Simulation summary

Q: What does HSE give for SnSr2Se3 in Immm, no. 71?
A: The theoretical minimum direct energy gap is 1.94 eV, the theoretical band gap with SOC is 1.78 eV and the theoretical spin-orbit-corrected direct band-gap energy is 1.90 eV.

Q: What does HSE give for HgCuSrF6 in C2, no. 5?
A: The theoretical minimum direct energy gap is 4.26 eV and the theoretical band gap with SOC is 4.24 eV.

Task: estimate the HSE result for Ru2DyBa3O9 in P63/mmc, no. 194 (remark: 4f levels left out).
Answer: theoretical minimum direct energy gap 1.72 eV

Q: What does r²SCAN give for Li15N8H9 in Pc, no. 7?
A: The theoretical minimum direct energy gap is 3.10 eV.

Task: estimate the HSE result for Cr2LiF6 in Pc, no. 7.
Answer: theoretical minimum direct energy gap 2.63 eV

Task: estimate the HSE result for CaY2BiO6 in R3.
Answer: theoretical minimum direct energy gap 1.34 eV and theoretical band gap with SOC 1.29 eV

Task: estimate the HSE result for ordered LiZrIrSn0.5Ge0.5 in P-4m2, no. 115.
Answer: theoretical minimum direct energy gap 2.52 eV, theoretical band gap with SOC 2.06 eV and theoretical spin-orbit-corrected direct band-gap energy 2.42 eV

Q: What does HSE give for GaRb2Te3O12 in R-3m, no. 166?
A: The theoretical minimum direct energy gap is 0.30 eV.